DFT results

r2SCAN predicts that a free-standing 1.52 nm diameter [100] nanowire of cubic Nb (Im$\bar{3}$m) (longitudinal transport at 300 K, 33 atoms per period) (remark: not checked against measurements; magnetic here, unlike the bulk, perhaps spuriously; functionals differ widely on its moments; its moments gain little, and may vanish with more k-points; the k-mesh may miscount a channel) has a conductance in the ballistic limit (Fermi energy shifted by -0.2 eV) of 28.0 G₀, a conductance in the ballistic limit (Fermi energy shifted by -0.1 eV) of 26.2 G₀, a conductance in the ballistic limit (Fermi energy shifted by +0.1 eV) of 23.5 G₀ and a conductance in the ballistic limit (Fermi energy shifted by +0.2 eV) of 23.8 G₀.
r2SCAN-D4//ωB97X-D3(BJ) gives the process e⁻ + Si(SiCl$_3$) → Si⁻ + SiCl$_3$ (DEA, gas phase) (remark: not checked against measurements) a 0 K thermochemical threshold energy of 1.19 eV.
ωB97M-V/SMD//B3LYP-D4 with no outer waters gives [HfF$_3$(H$_2$O)$_5$]+ in aqueous media (triangular dodecahedral, 2S+1 = 1) (remark: a structure keeps a stray imaginary mode) a Hf charge in Knizia's intrinsic atomic orbital scheme of 1.84 e, a mean IAO charge of the coordinated fluorine atoms of -0.59 e, a mean IAO fragment charge per aquo ligand of 0.19 e and an intrinsic atomic orbital (IAO) charge of the most positive hydrogen of 0.443 e.
HSE06 predicts that Ga$_{\mathrm{i}}$ in monoclinic InGaZnO$_4$ (P2/m) (ordered cations, spin moment of 1 μB in the +2 charge state and 0 μB in the +1 charge state, with the +1 state in a metastable geometry) (remark: one charge is never the lowest (negative U); the same atoms are lower as another defect; from an extrapolated curve; such barriers missed their lab check, and real ones can be far lower) has a classical barrier to electron trapping by the defect in charge state +2, from configuration-coordinate curves of 0.05 eV, an electron capture barrier from Marcus theory (initial charge state +2) of 0.06 eV and a Marcus-theory energy barrier to hole capture, initial charge +1 of 1.32 eV.
HSE06 predicts that interstitial O in beta-Si3N4 (P63/m) (charge +1, spin 1/2, about C1 symmetry, nucleus: N with 3 Si at 1.71 to 1.75 Å, 2.7 Å from the atom with the most spin) has a ¹⁴N A-tensor eigenvalue of smallest magnitude of 3.11 MHz, an intermediate-magnitude principal value of the ¹⁴N hyperfine tensor of 3.19 MHz, a ¹⁴N HFC tensor principal value of greatest magnitude of 9.58 MHz and a part of the ¹⁴N hyperfine constant a$_{iso}$ due to core-electron spin polarization of -1.95 MHz.
r2SCAN+rVV10 predicts that acetic acid adsorbed on bare anatase TiO2(101) (coverage 0.86 per nm², intact) has an E$_{ads}$ (negative for stable adsorption) of -1.37 eV.
HSE06 on r2SCAN+rVV10 geometries gives a vacancy of oxygen at the 180-degree domain wall on (010) in polar orthorhombic (Pca21) HfO$_2$ (with the tetragonal pattern kept and the polar layers in register, at -1% biaxial strain across the polar axis, charge +2, defect at (0.25, 0.25, 0.25) of the non-polar parent's cell, 4-fold O site, one defect per 53 Å² of wall, wall moving with oxygen staying in its cation tetrahedron) (remark: not checked against measurements; the wall slides freely from some places; uncorrected for its images' field, which can attract the wall) an overall activation energy for the domain wall to cross the defect, easier direction of 1.017 eV and an E$_a$ for domain-wall motion past the defect (overall, hard direction) of 1.019 eV.
r2SCAN+rVV10 predicts that an individual Ni adatom on the (2×1) reconstruction of Si(100) with all dimer atoms singly H-terminated (remark: this method missed its lab check on metal adatoms; one such structure, met by chance) has an adsorption energy of the atom from vacuum, after it has incorporated into or reconstructed the surface of -4.179 eV.
ωB97M-V//ωB97X-D3(BJ) predicts that the gas-phase dissociative electron attachment e⁻ + SnMe2(OH)2 → SnMe(OH)2 + CH3⁻ (remark: not checked against measurements) has a 0 K thermochemical threshold energy of 2.85 eV.
r2SCAN with HSE06 band edges gives Ge$_{\mathrm{Si}}$ in alpha-quartz SiO$_2$ (remark: an unsure finite-size correction; the host's gap may be too narrow) a (0/-2) CTL above the VBM of 6.58 eV and a (0/-2) CTL below the CBM of 1.21 eV.
r2SCAN+rVV10 predicts that a gain peak (mostly the N-H stretch of hydrogen-bonded NH bonded to Al and Hf) in the infrared difference spectrum (after less before, reacting groups only, field normal to the surface, 20 cm-1 line width) of the step N-H* + HfCl4 → N-HfCl3* + HCl on AlN(10$\bar{1}$0) passivated with one NH$_2$ group on every outermost Al and one H atom on every outermost N (lateral cell size 0.9 nm²) (remark: noisy force constants; the product may have lower forms) has an ω$_{harm}$ of 3203 cm-1.
HSE06 predicts that a W(110)/a-HfO$_2$/W(110) stack (at interface 1) (remark: one small model of the interface; this method failed its lab check on electron barriers) has an E$_F$ − E$_{VBM}$ of the oxide of 3.96 eV.